## AlAu (P-6m2, hexagonal), 3 + 3 superlattice
GGA-PBEsol results
resistivity times mean free path, ρλ (along c): 12.58 10⁻¹⁶ Ω m²

## AgAl4Cu (R-3m, rhombohedral), on the lattice of RuCuAl4
GGA-PBEsol results
resistivity times mean free path, ρλ (along c): 10.64 10⁻¹⁶ Ω m²